Simulation summary

- rhombohedral Ba4Zr3O9(TeO3) (space group R3m, No. 160), (10-11) surface plane: r²SCAN surface energy per unit area 1.06 J m-2